Relaxed structures from a DFT study of a free-standing (101) film of 6 cation layers cut from anatase (I41/amd) TiO2; 2×1 cell, bare, doped with 2 Ga for Ti and 1 O vacancy per 39 Å² cell

They can include metastable forms, forms that only their symmetry keeps from distorting, and reference structures, such as a clean host or a free molecule. Many lattices were held, and may come from another functional. Learned potentials proposed many of the starting structures, and made any amorphous part.

A film (2 Ga, 47 O and 22 Ti atoms), relaxed in r2SCAN+rVV10:
71
Lattice="7.5494 0 0 1.8873 5.1251 0 0 0 33.9" pbc="T T F"
O 3.799 3.163 7.015
O 7.573 3.163 7.016
O 3.798 0.15 7.666
O 7.573 0.15 7.666
Ti 3.798 4.762 7.878
Ti 7.573 4.762 7.88
O 1.911 1.601 8.419
O 5.686 1.6 8.42
Ti 3.799 1.984 8.431
Ti 7.573 1.985 8.431
O 3.797 3.827 9.385
O 7.573 3.825 9.385
O 3.797 1.58 10.471
O 7.574 1.58 10.472
Ti 3.797 3.329 11.312
Ti 7.573 3.329 11.316
O 1.911 3.735 11.396
O 5.685 3.735 11.395
O 1.91 0.103 11.947
O 5.685 0.103 11.944
Ti 3.798 0.472 12.034
Ti 7.573 0.475 12.034
O 3.798 2.287 12.853
O 7.572 2.287 12.856
O 3.801 0.098 13.987
O 7.569 0.098 13.989
Ti 3.795 1.899 14.772
Ti 7.574 1.898 14.784
O 1.91 2.287 14.886
O 5.685 2.285 14.89
O 3.796 3.77 15.444
O 7.573 3.767 15.458
Ti 1.912 4.148 15.563
Ti 5.684 4.139 15.566
O 3.79 0.843 16.345
O 7.579 0.838 16.348
O 1.921 3.785 17.498
O 5.673 3.785 17.489
Ti 3.793 0.485 18.256
Ti 7.574 0.477 18.284
O 1.911 0.855 18.404
O 5.683 0.866 18.37
O 7.574 2.34 18.941
O 3.794 2.338 18.974
Ti 1.907 2.733 19.072
Ti 5.686 2.71 19.072
O 5.715 4.532 19.832
O 1.879 4.539 19.858
O 5.715 2.343 20.992
O 1.878 2.367 21.004
Ti 5.677 4.207 21.745
Ti 1.922 4.172 21.827
O 3.788 4.58 21.833
O 7.579 4.556 21.956
O 3.794 0.922 22.425
O 7.574 0.911 22.506
Ti 1.91 1.326 22.548
Ti 5.686 1.308 22.573
O 5.607 3.146 23.294
O 1.982 3.066 23.39
O 1.937 0.785 24.483
O 5.641 0.999 24.566
Ga 5.644 2.802 25.142
O 7.574 2.877 25.354
Ti 1.947 2.57 25.451
O 3.79 2.976 25.605
Ga 7.576 4.707 25.684
Ti 3.784 4.956 25.994
O 1.865 4.462 26.148
O 5.729 4.482 26.139
O 1.893 1.395 26.885

A film (2 Ga, 47 O and 22 Ti atoms), relaxed in r2SCAN+rVV10:
71
Lattice="7.5494 0 0 1.8873 5.1251 0 0 0 33.9" pbc="T T F"
O 3.783 3.13 7.003
O 7.56 3.131 7
O 3.784 0.116 7.652
O 7.559 0.116 7.652
Ti 3.785 4.729 7.869
Ti 7.558 4.73 7.864
O 1.897 1.568 8.407
O 5.672 1.568 8.403
Ti 3.785 1.953 8.419
Ti 7.56 1.951 8.414
O 3.787 3.791 9.373
O 7.556 3.793 9.37
O 3.787 1.544 10.461
O 7.558 1.545 10.454
Ti 3.786 3.29 11.307
Ti 7.557 3.299 11.296
O 1.897 3.701 11.377
O 5.672 3.699 11.387
O 1.898 0.068 11.931
O 5.671 0.068 11.934
Ti 3.783 0.442 12.028
Ti 7.561 0.438 12.012
O 3.779 2.25 12.847
O 7.562 2.252 12.836
O 3.782 0.06 13.984
O 7.565 0.061 13.968
Ti 3.789 1.852 14.784
Ti 7.552 1.875 14.751
O 1.897 2.249 14.881
O 5.67 2.254 14.869
O 7.558 3.731 15.438
O 3.786 3.733 15.451
Ti 1.899 4.107 15.534
Ti 5.671 4.114 15.571
O 3.799 0.796 16.345
O 7.528 0.813 16.32
O 5.679 3.737 17.508
O 1.906 3.768 17.473
Ti 7.57 0.479 18.223
Ti 3.761 0.39 18.301
O 1.894 0.855 18.316
O 5.664 0.78 18.429
O 3.777 2.276 18.939
O 7.57 2.322 18.924
Ti 1.912 2.7 19.026
Ti 5.65 2.622 19.085
O 1.984 4.542 19.81
O 5.503 4.478 19.868
O 5.734 2.263 20.972
O 1.951 2.428 20.974
Ga 5.771 4.025 21.727
Ti 1.69 4.225 21.686
O 7.53 4.63 21.873
O 0.435 0.668 22.291
O 3.532 0.673 22.393
Ga 5.318 1.332 22.538
Ti 1.962 1.543 22.644
O 5.316 3.104 23.319
O 1.958 3.241 23.365
O 5.732 0.906 24.339
O 1.82 0.989 24.534
Ti 5.601 2.828 25.277
O 7.494 3.189 25.314
Ti 1.829 2.795 25.499
O 3.69 3.184 25.509
Ti 5.622 0.03 25.875
Ti 1.824 0.011 26.015
O 5.612 4.65 26.072
O 1.81 4.628 26.232
O 5.588 1.637 26.696
O 1.8 1.612 26.9

A film (2 Ga, 47 O and 22 Ti atoms), relaxed in r2SCAN+rVV10:
71
Lattice="7.5494 0 0 1.8873 5.1251 0 0 0 33.9" pbc="T T F"
O 3.778 3.111 6.983
O 7.552 3.111 6.983
O 3.777 0.098 7.631
O 7.552 0.099 7.63
Ti 3.777 4.711 7.846
Ti 7.552 4.711 7.843
O 1.89 1.549 8.388
O 5.664 1.549 8.388
Ti 3.778 1.933 8.399
Ti 7.552 1.932 8.401
O 3.776 3.775 9.353
O 7.553 3.776 9.351
O 3.776 1.529 10.441
O 7.553 1.53 10.44
Ti 3.778 3.281 11.282
Ti 7.55 3.276 11.274
O 1.889 3.683 11.366
O 5.664 3.687 11.36
O 1.89 0.052 11.918
O 5.663 0.053 11.911
Ti 3.779 0.425 12.004
Ti 7.549 0.416 12.014
O 3.783 2.238 12.823
O 7.544 2.24 12.821
O 3.781 0.052 13.964
O 7.545 0.051 13.957
Ti 3.776 1.859 14.747
Ti 7.549 1.855 14.729
O 1.887 2.249 14.843
O 5.664 2.243 14.868
O 3.778 3.723 15.423
O 7.548 3.724 15.434
Ti 5.664 4.106 15.543
Ti 1.887 4.085 15.559
O 3.755 0.808 16.321
O 7.572 0.797 16.303
O 1.894 3.737 17.474
O 5.656 3.771 17.484
Ti 3.775 0.473 18.247
Ti 7.553 0.484 18.204
O 5.657 0.874 18.319
O 1.894 0.856 18.389
O 3.773 2.321 18.974
O 7.552 2.317 18.955
Ti 1.887 2.704 19.109
Ti 5.662 2.707 19.052
O 1.865 4.553 19.745
O 5.688 4.53 19.84
O 5.66 2.331 20.979
O 1.887 2.454 21.124
Ga 1.9 4.289 21.584
Ti 5.689 4.156 21.759
O 3.784 4.423 21.962
O 7.554 4.486 21.962
Ga 1.886 1.134 22.43
O 3.802 0.854 22.485
O 7.534 0.877 22.464
Ti 5.675 1.263 22.499
O 5.705 3.05 23.394
O 1.84 1.277 24.439
O 5.708 0.889 24.486
O 3.671 3.29 25.227
Ti 5.649 2.819 25.276
O 7.557 3.198 25.482
Ti 1.854 2.812 25.694
Ti 1.859 0.041 25.796
Ti 5.623 0.078 26.014
O 5.589 4.657 26.041
O 1.892 4.698 26.279
O 5.516 1.695 26.794
O 1.93 1.549 26.917

A film (2 Ga, 47 O and 22 Ti atoms), relaxed in r2SCAN+rVV10:
71
Lattice="7.5494 0 0 1.8873 5.1251 0 0 0 33.9" pbc="T T F"
O 3.796 3.098 7.002
O 7.573 3.099 7.001
O 3.796 0.085 7.65
O 7.572 0.085 7.652
Ti 3.797 4.698 7.865
Ti 7.571 4.698 7.865
O 1.909 1.536 8.408
O 5.684 1.536 8.404
Ti 3.797 1.92 8.418
Ti 7.571 1.92 8.417
O 3.799 3.761 9.371
O 7.568 3.762 9.371
O 3.799 1.516 10.46
O 7.568 1.516 10.457
Ti 3.795 3.265 11.3
Ti 7.571 3.268 11.301
O 1.908 3.674 11.377
O 5.683 3.671 11.387
O 1.908 0.041 11.928
O 5.683 0.039 11.938
Ti 3.795 0.41 12.026
Ti 7.572 0.413 12.018
O 3.788 2.226 12.844
O 7.578 2.222 12.839
O 0.027 0.033 13.976
O 3.785 0.038 13.977
Ti 3.791 1.837 14.765
Ti 7.572 1.841 14.767
O 1.909 2.223 14.89
O 5.68 2.232 14.86
O 7.571 3.708 15.433
O 3.79 3.707 15.455
Ti 1.906 4.097 15.554
Ti 5.682 4.075 15.555
O 3.822 0.772 16.335
O 7.549 0.789 16.329
O 5.687 3.709 17.481
O 1.884 3.752 17.501
Ti 3.783 0.388 18.241
Ti 7.578 0.442 18.276
O 1.916 0.841 18.317
O 5.673 0.754 18.429
O 3.789 2.264 18.905
O 7.563 2.293 18.961
Ti 1.927 2.666 19.04
Ti 5.657 2.616 19.077
O 5.572 4.439 19.84
O 2.072 4.541 19.836
O 5.597 2.267 20.985
O 1.903 2.409 20.973
Ti 5.84 4.064 21.73
Ga 1.776 4.182 21.685
O 7.526 4.643 21.858
O 3.214 0.457 22.335
O 7.727 0.797 22.39
Ga 5.88 1.298 22.58
Ti 1.826 1.543 22.647
O 5.684 3.052 23.353
O 2.006 3.236 23.389
O 5.601 0.85 24.402
O 1.847 0.992 24.54
Ti 5.65 2.783 25.359
O 7.562 3.152 25.419
Ti 1.904 2.803 25.477
O 3.781 3.184 25.458
Ti 7.535 5.107 25.941
Ti 1.886 0.024 26.03
O 1.889 4.63 26.223
O 5.661 4.605 26.167
O 5.664 1.599 26.766
O 1.924 1.617 26.899

A film (2 Ga, 47 O and 22 Ti atoms), relaxed in r2SCAN+rVV10:
71
Lattice="7.5494 0 0 1.8873 5.1251 0 0 0 33.8" pbc="T T F"
O 3.771 3.132 6.98
O 7.549 3.129 6.992
O 3.772 0.118 7.63
O 7.547 0.115 7.642
Ti 3.771 4.732 7.843
Ti 7.547 4.728 7.857
O 1.885 1.568 8.39
O 5.66 1.568 8.389
Ti 3.773 1.95 8.393
Ti 7.546 1.953 8.409
O 3.776 3.793 9.349
O 7.541 3.792 9.362
O 3.778 1.544 10.433
O 7.546 1.545 10.451
Ti 3.767 3.306 11.27
Ti 7.552 3.286 11.301
O 1.884 3.706 11.36
O 5.66 3.698 11.374
O 1.885 0.067 11.915
O 5.662 0.071 11.926
Ti 3.775 0.44 11.989
Ti 7.546 0.444 12.023
O 7.567 2.244 12.837
O 3.741 2.259 12.809
O 3.785 0.082 13.95
O 7.552 0.049 13.985
Ti 3.787 1.9 14.715
Ti 7.526 1.811 14.787
O 5.66 2.285 14.797
O 1.879 2.206 14.915
O 7.543 3.706 15.425
O 3.784 3.754 15.4
Ti 5.678 4.127 15.505
Ti 1.867 4.046 15.564
O 7.381 0.779 16.348
O 3.866 0.852 16.292
O 1.955 3.686 17.464
O 5.698 3.861 17.454
Ga 7.651 0.337 18.19
Ti 3.563 0.529 18.158
O 1.857 0.935 18.388
O 4.204 2.092 18.776
O 7.295 2.109 18.857
Ga 1.532 2.762 19.048
Ti 5.727 2.959 19.144
O 9.049 4.57 19.78
O 5.744 4.691 19.826
O 1.899 2.422 20.877
O 5.594 2.502 21.029
Ti 1.804 4.309 21.682
O 3.691 4.667 21.752
Ti 5.58 4.278 21.862
O 7.46 4.64 21.968
O 7.47 1.027 22.347
Ti 1.808 1.451 22.435
O 3.695 1.017 22.462
Ti 5.576 1.404 22.536
O 1.814 3.167 23.266
O 5.539 3.194 23.389
O 1.778 0.923 24.391
O 5.618 0.948 24.448
Ti 1.797 2.763 25.331
Ti 5.573 2.782 25.415
O 3.682 3.15 25.389
O 7.463 3.164 25.379
Ti 3.679 5.122 25.902
Ti 7.476 5.119 25.945
O 1.8 4.604 26.128
O 5.574 4.616 26.143
O 1.793 1.6 26.756
O 5.572 1.59 26.82

A film (2 Ga, 47 O and 22 Ti atoms), relaxed in r2SCAN+rVV10:
71
Lattice="7.5494 0 0 1.8873 5.1251 0 0 0 34.1" pbc="T T F"
O 3.776 3.182 7.024
O 7.561 3.17 7.067
O 3.782 0.167 7.675
O 7.556 0.162 7.711
Ti 3.778 4.783 7.89
Ti 7.558 4.771 7.923
Ti 3.784 1.996 8.431
O 1.894 1.613 8.452
O 5.669 1.616 8.45
Ti 7.555 2.001 8.493
O 3.791 3.837 9.393
O 7.545 3.844 9.433
O 3.786 1.582 10.471
O 7.552 1.602 10.538
Ti 3.773 3.403 11.316
Ti 7.557 3.323 11.38
O 1.885 3.774 11.418
O 5.674 3.767 11.433
O 1.895 0.12 11.993
O 5.664 0.131 12.017
Ti 3.794 0.527 12.001
Ti 7.538 0.489 12.144
O 3.762 2.323 12.807
O 7.569 2.301 12.933
O 7.551 0.078 14.069
O 3.784 0.184 14.101
Ga 3.76 2.016 14.651
Ti 7.591 1.845 14.889
O 5.648 2.207 15.027
O 1.907 2.194 15.083
Ti 5.673 4.089 15.442
O 7.574 3.709 15.487
O 3.753 3.755 15.486
Ti 1.898 4.109 15.703
O 7.546 0.82 16.472
O 5.657 4.889 17.052
O 1.883 3.837 17.629
Ti 7.53 0.548 18.397
O 1.854 0.947 18.613
O 5.674 0.902 18.613
Ti 3.755 0.567 18.66
O 7.521 2.463 19.017
O 3.78 2.45 19.073
Ti 1.837 2.812 19.21
Ga 5.667 2.641 19.449
O 5.645 4.473 20.002
O 1.877 4.579 20.031
O 1.86 2.355 21.167
O 5.667 2.332 21.293
Ti 1.891 4.167 21.956
Ti 5.635 4.128 22.101
O 3.765 4.524 22.083
O 7.535 4.534 22.108
O 3.756 0.889 22.666
O 7.545 0.882 22.681
Ti 1.872 1.332 22.72
Ti 5.656 1.252 22.784
O 1.878 3.052 23.563
O 5.644 3.072 23.63
O 1.885 0.809 24.666
O 5.638 0.816 24.706
Ti 1.875 2.651 25.607
O 7.535 3.039 25.649
Ti 5.645 2.656 25.669
O 3.761 3.037 25.65
Ti 3.759 5.007 26.176
Ti 7.538 4.994 26.209
O 1.874 4.491 26.388
O 5.648 4.486 26.424
O 1.867 1.482 27.033
O 5.653 1.47 27.076

A film (2 Ga, 47 O and 22 Ti atoms), relaxed in r2SCAN+rVV10:
71
Lattice="7.5494 0 0 1.8873 5.1251 0 0 0 33.9" pbc="T T F"
O 3.805 3.123 7.01
O 7.578 3.122 7.008
O 3.805 0.106 7.665
O 7.578 0.106 7.66
Ti 3.805 4.721 7.88
Ti 7.578 4.719 7.876
O 1.917 1.559 8.415
O 5.691 1.558 8.411
Ti 3.805 1.947 8.424
Ti 7.578 1.94 8.421
O 3.801 3.782 9.383
O 7.581 3.777 9.381
O 3.81 1.544 10.466
O 7.572 1.524 10.461
Ti 3.799 3.267 11.32
Ti 7.581 3.263 11.303
O 1.914 3.662 11.398
O 5.693 3.676 11.39
O 5.696 0.044 11.925
O 1.91 0.055 11.896
Ti 3.804 0.404 12.01
Ti 7.578 0.408 12.027
O 7.576 2.215 12.85
O 3.807 2.246 12.883
O 3.77 0.046 13.905
O 1.948 5.123 13.986
Ti 3.8 1.774 14.772
Ti 7.594 1.83 14.767
O 5.674 2.132 14.907
O 1.932 2.198 14.905
Ga 5.677 4.013 15.352
O 7.577 3.649 15.494
O 3.805 3.59 15.59
Ti 1.93 4.066 15.567
O 7.618 0.79 16.328
O 3.773 0.485 16.413
O 1.877 3.847 17.521
Ti 7.553 0.563 18.224
Ti 3.775 0.693 18.269
O 5.703 0.978 18.345
O 1.87 0.985 18.393
O 3.786 2.453 18.926
O 7.551 2.454 18.923
Ti 1.832 2.817 19.064
Ga 5.684 2.672 19.254
O 5.672 4.518 19.552
O 1.889 4.631 19.881
O 1.887 2.425 21.016
O 5.684 2.439 21.108
Ti 1.923 4.256 21.757
Ti 5.657 4.198 21.918
O 3.799 4.614 21.869
O 7.547 4.634 21.891
O 3.782 0.975 22.487
O 7.565 0.958 22.511
Ti 5.672 1.324 22.591
Ti 1.899 1.415 22.559
O 1.901 3.138 23.396
O 5.666 3.188 23.441
O 1.915 0.894 24.495
O 5.656 0.927 24.517
Ti 1.9 2.754 25.418
Ti 5.668 2.757 25.494
O 3.786 3.134 25.48
O 7.556 3.142 25.463
Ti 3.783 5.109 26.011
Ti 7.561 5.093 26.018
O 1.894 4.59 26.202
O 5.675 4.586 26.251
O 1.885 1.585 26.856
O 5.682 1.567 26.892
